Simulation summary

## Fm-3m PbS (100) covered by Pnma SrCaGe (100)
r²SCAN+rVV10 results
W_sep: 1.10 J/m²
closest atomic contact across the interface: 2.76 Å
dipole potential step across the interface: -1.43 eV

## P4/nmm BiOI (001) covered by P4mm PbTiO3 (100)
r²SCAN+rVV10 results
W_sep: 0.406 J/m²
closest atomic contact across the interface: 3.16 Å
dipole potential step across the interface: 0.838 eV

## bilayer with PbI2 on top of In2Se3-up
HSE06 with r²SCAN's spin-orbit shift results
calculated energy gap of the bottom layer: 1.50 eV
calculated energy gap of the top layer: 2.54 eV

## P63mc ZnO (0001)B covered by P-3m1 MgO2H2 (0001), lattice match 3
r²SCAN+rVV10 results
W_sep: 1.12 J/m²
closest atomic contact across the interface: 1.56 Å

## Fm-3m TiC(100) on R-3m CaCN2(01-12)
r²SCAN+rVV10 results
remark: this method failed a lab check: work of separation
W_sep: 0.725 J/m²

## WSe2 on WSSe
r²SCAN+rVV10 results
E_b: 17.7 meV/Å²
separation between the two sheets: 3.55 Å
interlayer dipole step: 0.00722 eV

## P63/mmc Ti(10-10) on Pbcn CaB2O4(001), fit 2
r²SCAN+rVV10 results
remark: this method failed a lab check: work of separation
W_sep: 1.31 J/m²

## Im-3m W (110) covered by Cmcm YSi (010)
r²SCAN+rVV10 results
W_sep: 2.66 J/m²
closest atomic contact across the interface: 2.51 Å
V_CPD: -2.50 eV